First-principles data

| compound | space group | system | method | quadrupole coupling eQVzz/h of ¹⁴N [MHz] | net spin on the atom (in its Voronoi cell) [electrons] |
|---|---|---|---|---|---|
| wurtzite AlN | P63mc | defect pair of the H interstitial and a N interstitial, charge +1, spin 1/2, about C1 symmetry, nucleus: N with 1 H at 1.03 Å, 1 N at 1.34 Å and 2 Al at 1.90 to 1.93 Å, part of the defect, 1.34 Å from the atom with the most spin | r²SCAN on HSE06 geometries | 3.50 | 0.169 |